Simulation summary

According to r²SCAN, elemental ruthenium (Ru) [P6_3/mmc] (under [2-1-13] uniaxial tensile stress) has a lateral strain normal to both the tensile axis and [01-10] at 1% elongation of -0.3 %, a lateral strain normal to both the tensile axis and [01-10] at 2.5% elongation of -0.7 % and a lateral strain normal to both the tensile axis and [01-10] at 5% elongation of -1.4 %.
At the r²SCAN level, magnesium difluoride (MgF2) [P4_2/mnm] (rutile-type, tension parallel to [100] (other stress components fully relaxed)) shows a transverse strain ε_[010] under an applied tensile strain of 15% of -8.1 %, a transverse strain ε_[010] under an applied tensile strain of 17.5% of -9.0 %, a transverse strain ε_[010] under an applied tensile strain of 20% of -9.8 %, a transverse strain ε_[010] under an applied tensile strain of 22.5% of -10.6 %, a transverse strain ε_[010] under an applied tensile strain of 25% of -11.3 % and a transverse strain ε_[010] under an applied tensile strain of 27.5% of -11.8 %.
According to r²SCAN, an ordered alloy with Zr on 1 of 16 Cu sites in Cu [Fm-3m] (neutral Cu15Zr cell of symmetry Fmmm, in tension along [110], other stresses relaxed) has a transverse strain ε_[001] under an applied tensile strain of 1% of -0.9 %, a transverse strain ε_[001] under an applied tensile strain of 2.5% of -2.3 %, a transverse strain ε_[001] under an applied tensile strain of 3.8% of -3.6 %, a transverse strain ε_[001] under an applied tensile strain of 4.4% of -4.3 %, a transverse strain ε_[001] under an applied tensile strain of 5% of -5.0 % and a transverse strain ε_[001] under an applied tensile strain of 6.2% of -6.4 %.
According to r²SCAN, ceric oxide (CeO2) [Fm-3m] (fluorite structure, uniaxial tension along [100], all other stress components relaxed) (remark: run without spin, though a magnetic state lies lower at the highest stress; past the first instability in r2SCAN) has a lateral strain normal to both the tensile axis and [010] at 52.5% elongation of -2.2 %, a lateral strain normal to both the tensile axis and [010] at 55% elongation of -2.1 % and a lateral strain normal to both the tensile axis and [010] at 57.5% elongation of -2.0 %.
At the r²SCAN level, Ni3Sn4 [C2/m] (isotypic with Ni3Sn4 (b < c < a, β = 105°), stretched along [100] with all other stresses free to relax) shows a transverse strain ε_[010] under an applied tensile strain of 13.1% of -5.4 %, a transverse strain ε_[010] under an applied tensile strain of 13.8% of -6.0 %, a transverse strain ε_[010] under an applied tensile strain of 14.1% of -6.9 %, a transverse strain ε_[010] under an applied tensile strain of 14.4% of -10.9 % and a transverse strain ε_[010] under an applied tensile strain of 15% of -12.2 %.
At the r²SCAN level, yttrium sesquioxide (Y2O3) [Ia-3] (bixbyite, tensile strain along [100] with the remaining stresses zero) shows a transverse strain ε_[010] under an applied tensile strain of 1% of -0.3 %, a transverse strain ε_[010] under an applied tensile strain of 2.5% of -0.8 %, a transverse strain ε_[010] under an applied tensile strain of 5% of -1.6 %, a transverse strain ε_[010] under an applied tensile strain of 7.5% of -2.3 %, a transverse strain ε_[010] under an applied tensile strain of 10% of -3.0 % and a transverse strain ε_[010] under an applied tensile strain of 12.5% of -3.6 %.
According to r²SCAN, platinum (Pt) [Fm-3m] (under [111] uniaxial tensile stress) (remark: a lower, probably false magnetic state was set aside; past the first instability in r2SCAN) has a lateral strain normal to both the tensile axis and [1-10] at 20% elongation of -4.2 %, a lateral strain normal to both the tensile axis and [1-10] at 22.5% elongation of -4.4 %, a lateral strain normal to both the tensile axis and [1-10] at 25% elongation of -4.6 %, a lateral strain normal to both the tensile axis and [1-10] at 27.5% elongation of -4.8 % and a lateral strain normal to both the tensile axis and [1-10] at 30% elongation of -5.0 %.
At the r²SCAN level, W [Pm-3n] (A15 structure, in tension along [110], other stresses relaxed) shows a lateral strain normal to both the tensile axis and [001] at 1% elongation of -0.5 %, a lateral strain normal to both the tensile axis and [001] at 2.5% elongation of -1.3 %, a lateral strain normal to both the tensile axis and [001] at 5% elongation of -2.5 %, a lateral strain normal to both the tensile axis and [001] at 7.5% elongation of -3.5 %, a lateral strain normal to both the tensile axis and [001] at 10% elongation of -4.4 % and a lateral strain normal to both the tensile axis and [001] at 12.5% elongation of -5.3 %.
According to r²SCAN, aluminium arsenide (AlAs) [F-43m] (uniaxial tension along [100] superimposed on a constant hydrostatic pressure of 8 GPa, other stress components relaxed, stress and strain relative to the hydrostatic state) has a lateral strain normal to both the tensile axis and [010] at 1% elongation of -0.4 %, a lateral strain normal to both the tensile axis and [010] at 2.5% elongation of -0.9 %, a lateral strain normal to both the tensile axis and [010] at 5% elongation of -1.8 %, a lateral strain normal to both the tensile axis and [010] at 7.5% elongation of -2.6 %, a lateral strain normal to both the tensile axis and [010] at 10% elongation of -3.3 % and a lateral strain normal to both the tensile axis and [010] at 12.5% elongation of -4.0 %.
At the r²SCAN level, an ordered substitutional alloy with C occupying 1/8 of the In sites in indium monophosphide (InP) [F-43m] (neutral In7CP8 supercell, space group R3m, uniaxial tension along [111], all other stress components relaxed) (remark: the cell distorts with no load, and only one orientation of that was followed) shows a lateral strain normal to both the tensile axis and [1-10] at 15% elongation of -2.0 %, a lateral strain normal to both the tensile axis and [1-10] at 16.7% elongation of -1.9 %, a lateral strain normal to both the tensile axis and [1-10] at 17.5% elongation of -1.8 % and a lateral strain normal to both the tensile axis and [1-10] at 18.1% elongation of -1.8 %.
At the r²SCAN level, hafnium(IV) carbide (HfC) [Fm-3m] (under [110] uniaxial tensile stress) shows a lateral strain normal to both the tensile axis and [001] at 15% elongation of -2.0 %.
According to r²SCAN, platinum dialuminide (PtAl2) [Fm-3m] (fluorite structure, [111] tension superimposed on a constant hydrostatic tension of 2 GPa, other stress components relaxed, stress and strain relative to the hydrostatic state) has a lateral strain normal to both the tensile axis and [1-10] at 1% elongation of -0.3 %, a lateral strain normal to both the tensile axis and [1-10] at 2.5% elongation of -0.8 %, a lateral strain normal to both the tensile axis and [1-10] at 5% elongation of -1.7 %, a lateral strain normal to both the tensile axis and [1-10] at 7.5% elongation of -2.5 %, a lateral strain normal to both the tensile axis and [1-10] at 10% elongation of -3.3 % and a lateral strain normal to both the tensile axis and [1-10] at 12.5% elongation of -4.2 %.
According to r²SCAN, Ag [Fm-3m] (in tension along [211], other stresses relaxed) has a transverse strain ε_[01-1] under an applied tensile strain of 1% of -0.5 %, a transverse strain ε_[01-1] under an applied tensile strain of 2.5% of -1.1 %, a transverse strain ε_[01-1] under an applied tensile strain of 5% of -1.8 % and a transverse strain ε_[01-1] under an applied tensile strain of 7.5% of -2.3 %.
According to GGA-PBEsol, cobalt metal (Co) [Fm-3m] (under [100] uniaxial tensile stress) has a lateral strain normal to both the tensile axis and [010] at 1% elongation of -0.4 %, a lateral strain normal to both the tensile axis and [010] at 2.5% elongation of -0.9 %, a lateral strain normal to both the tensile axis and [010] at 5% elongation of -1.6 %, a lateral strain normal to both the tensile axis and [010] at 7.5% elongation of -2.3 %, a lateral strain normal to both the tensile axis and [010] at 10% elongation of -2.9 % and a lateral strain normal to both the tensile axis and [010] at 12.5% elongation of -3.4 %.
At the r²SCAN level, titanium disilicide (TiSi2) [P6_222] (C40 structure, uniaxial tension along [10-10], all other stress components relaxed) shows a transverse strain ε_[-12-10] under an applied tensile strain of 1% of -0.1 %, a transverse strain ε_[-12-10] under an applied tensile strain of 2.5% of -0.3 %, a transverse strain ε_[-12-10] under an applied tensile strain of 5% of -0.6 %, a transverse strain ε_[-12-10] under an applied tensile strain of 7.5% of -1.0 %, a transverse strain ε_[-12-10] under an applied tensile strain of 10% of -1.3 % and a transverse strain ε_[-12-10] under an applied tensile strain of 12.5% of -1.6 %.